Compound	System	Method	Remark	¹¹⁵In quadrupole coupling C_Q (eQV_zz/h) [MHz]
amorphous InGaZnO4 (cooled at 270 K/ps)	In atom (bonded to 6 O; 3.98 Å from the defect) at interstitial H (charge -1; as H on metal; nearest metals Zn at 1.6 Å, Zn at 2.0 Å, In at 2.7 Å, Ga at 2.8 Å and Zn at 3.1 Å)	HSE06 on r2SCAN geometries	such values missed their lab check, which had only other elements; a learned potential made the glass; usually not the lowest form at this charge; includes a lasting rearrangement of the glass	-156